{"compound": "titanium", "space_group": "P63/mmc, #194", "system": "basal ⟨a⟩-type edge dislocation, Burgers vector 1/3⟨11-20⟩, line along ⟨1-100⟩, glide plane (0001), dipole array with cores 25 Å apart", "method": "PBEsol", "remark": "not checked against measurements; includes a splitting whose width the cell sets", "E_c at r_0 = b [eV/Å]": 0.267}
{"compound": "gallium antimonide", "space_group": "F-43m, #216", "system": "60° perfect dislocation, Burgers vector 1/2⟨110⟩, line along ⟨110⟩, glide plane (111), core structure: Ga core: glide set, with a 5/7 ring and a single period; Sb core: glide set, with a 5/7 ring and its core atoms paired along the line, dipole array with cores 21 Å apart", "method": "r2SCAN", "remark": "not checked against measurements", "average dislocation core energy of the Ga-core and Sb-core dislocations, core cutoff radius b [eV/Å]": 0.224, "dislocation line energy (core + elastic), average of the Ga and Sb cores [eV/Å]": 0.786, "prelogarithmic factor Kb²/4π [eV/Å]": 0.396, "excess volume per unit length, mean of the Ga and Sb cores [Å³/Å]": 2.2}
{"compound": "boron phosphide", "space_group": "F-43m, #216", "system": "90° partial dislocation of Shockley type, Burgers vector 1/6⟨112⟩, line along ⟨110⟩, glide plane (111), core structure: glide set, with the double-period reconstruction, dipole array with cores 16 Å apart", "method": "r2SCAN", "remark": "not checked against measurements", "average dislocation core energy of the B-core and P-core dislocations, core cutoff radius b [eV/Å]": 0.336, "total energy per unit length of dislocation line, E_core + E_el + E_SF, B/P core average [eV/Å]": 1.072, "prelogarithmic factor Kb²/4π [eV/Å]": 0.336, "excess volume per unit length, mean of the B and P cores [Å³/Å]": 1.0}
{"compound": "indium phosphide", "space_group": "F-43m, #216", "system": "30° partial dislocation of Shockley type, Burgers vector 1/6⟨112⟩, line along ⟨110⟩, glide plane (111), core structure: glide set, unreconstructed, dipole array with cores 20 Å apart", "method": "r2SCAN", "remark": "not checked against measurements; the cell has little or no gap, so it may not be converged", "average dislocation core energy of the In-core and P-core dislocations, core cutoff radius b [eV/Å]": 0.214, "total energy per unit length of dislocation line, E_core + E_el + E_SF, In/P core average [eV/Å]": 0.412}
{"compound": "aluminum phosphide", "space_group": "F-43m, #216", "system": "interstitial-type Frank partial dislocation, Burgers vector 1/3⟨111⟩, line along ⟨110⟩, fault plane (111), lowest core structure found, dipole array with cores 19 Å apart", "method": "r2SCAN", "remark": "not checked against measurements", "average dislocation core energy of the Al-core and P-core dislocations, core cutoff radius b [eV/Å]": 0.980, "total energy per unit length of dislocation line, E_core + E_el + E_SF, Al/P core average [eV/Å]": 1.206, "prelogarithmic factor Kb²/4π [eV/Å]": 0.360, "excess volume per unit length, mean of the Al and P cores [Å³/Å]": 0.3}
{"compound": "silicon carbide", "space_group": "F-43m, #216", "system": "perfect dislocation of pure screw character, Burgers vector 1/2⟨110⟩, line along ⟨110⟩, lowest core structure found, dipole array with cores 15 Å apart", "method": "r2SCAN", "remark": "not checked against measurements; a split core, whose energy depends on the cell; the lowest core is split in two, so its energy depends on the cell", "E_c at r_0 = b [eV/Å]": 0.965, "dislocation line energy (core + elastic) [eV/Å]": 1.943}
{"compound": "germanium", "space_group": "Fd-3m, #227", "system": "60° perfect dislocation, Burgers vector 1/2⟨110⟩, line along ⟨110⟩, glide plane (111), core structure: glide set, with a 5/7 ring and its core atoms paired along the line, dipole array with cores 20 Å apart", "method": "r2SCAN", "remark": "not checked against measurements; the cell has little or no gap, so it may not be converged; depends a little on where the elastic correction puts the line", "E_c at r_0 = b [eV/Å]": 0.198}
{"compound": "boron arsenide", "space_group": "F-43m, #216", "system": "90° partial dislocation of Shockley type, Burgers vector 1/6⟨112⟩, line along ⟨110⟩, glide plane (111), core structure: glide set, with the double-period reconstruction, dipole array with cores 17 Å apart", "method": "r2SCAN", "remark": "not checked against measurements", "average dislocation core energy of the As-core and B-core dislocations, core cutoff radius b [eV/Å]": 0.257, "total energy per unit length of dislocation line, E_core + E_el + E_SF, As/B core average [eV/Å]": 0.907, "prelogarithmic factor Kb²/4π [eV/Å]": 0.298, "excess volume per unit length, mean of the As and B cores [Å³/Å]": 1.1}
{"compound": "indium nitride", "space_group": "P63mc, #186", "system": "a-type threading dislocation, Burgers vector 1/3⟨11-20⟩, line along [0001], glide plane (1-100), lowest core structure found, dipole array with cores 19 Å apart", "method": "r2SCAN", "remark": "not checked against measurements; a filled level lies in the conduction band, which a lone core would probably empty", "E_c at r_0 = b [eV/Å]": 0.704, "dislocation line energy (core + elastic) [eV/Å]": 1.602}
{"compound": "silicon", "space_group": "Fd-3m, #227", "system": "60° perfect dislocation, Burgers vector 1/2⟨110⟩, line along ⟨110⟩, glide plane (111), core structure: glide set, with a 5/7 ring and its core atoms paired along the line, dipole array with cores 18 Å apart", "method": "r2SCAN", "remark": "not checked against measurements; depends a little on where the elastic correction puts the line", "E_c at r_0 = b [eV/Å]": 0.240}
{"compound": "gallium nitride", "space_group": "P63mc, #186", "system": "pure screw threading dislocation with b = [0001], Burgers vector [0001], line along [0001], core structure: double 6 ring, with bonds between like atoms, dipole array with cores 19 Å apart", "method": "r2SCAN", "remark": "not checked against measurements", "E_c at r_0 = b [eV/Å]": 2.705, "dislocation line energy (core + elastic) [eV/Å]": 3.616, "prelogarithmic factor Kb²/4π [eV/Å]": 1.311, "volume change per unit length of dislocation [Å³/Å]": -0.9}
{"compound": "GaP", "space_group": "F-43m", "system": "perfect 60° dislocation, Burgers vector 1/2⟨110⟩, line along ⟨110⟩, glide plane (111), core structure: glide set, with a 5/7 ring and a single period, dipole array with cores 19 Å apart", "method": "r2SCAN", "remark": "not checked against measurements", "average dislocation core energy of the Ga-core and P-core dislocations, core cutoff radius b [eV/Å]": 0.360, "dislocation line energy (core + elastic), average of the Ga and P cores [eV/Å]": 1.095, "prelogarithmic factor Kb²/4π [eV/Å]": 0.518, "excess volume per unit length, mean of the Ga and P cores [Å³/Å]": 1.2}
{"compound": "zirconium", "space_group": "P63/mmc, #194", "system": "basal ⟨a⟩-type edge dislocation, Burgers vector 1/3⟨11-20⟩, line along ⟨1-100⟩, glide plane (0001), dipole array with cores 27 Å apart", "method": "PBEsol", "remark": "not checked against measurements; includes a splitting whose width the cell sets", "E_c at r_0 = b [eV/Å]": 0.195}
{"compound": "AlSb", "space_group": "F-43m", "system": "Frank partial of vacancy type, Burgers vector 1/3⟨111⟩, line along ⟨110⟩, fault plane (111), lowest core structure found, dipole array with cores 18 Å apart", "method": "r2SCAN", "remark": "not checked against measurements; a split core, whose energy depends on the cell", "average dislocation core energy of the Al-core and Sb-core dislocations, core cutoff radius b [eV/Å]": 0.588, "total energy per unit length of dislocation line, E_core + E_el + E_SF, Al/Sb core average [eV/Å]": 0.762}
{"compound": "carbon", "space_group": "Fd-3m, #227", "system": "perfect dislocation of pure screw character, Burgers vector 1/2⟨110⟩, line along ⟨110⟩, core structure: glide set, reconstructed with a double period, dipole array with cores 12 Å apart", "method": "r2SCAN", "remark": "not checked against measurements", "E_c at r_0 = b [eV/Å]": 1.598, "dislocation line energy (core + elastic) [eV/Å]": 3.337, "prelogarithmic factor Kb²/4π [eV/Å]": 1.703, "volume change per unit length of dislocation [Å³/Å]": 1.8}
{"compound": "cadmium telluride", "space_group": "F-43m, #216", "system": "90° partial dislocation of Shockley type, Burgers vector 1/6⟨112⟩, line along ⟨110⟩, glide plane (111), lowest core structure found, dipole array with cores 21 Å apart", "method": "r2SCAN", "remark": "not checked against measurements; the cell has little or no gap, so it may not be converged; a split core, whose energy depends on the cell", "average dislocation core energy of the Cd-core and Te-core dislocations, core cutoff radius b [eV/Å]": 0.179, "total energy per unit length of dislocation line, E_core + E_el + E_SF, Cd/Te core average [eV/Å]": 0.341}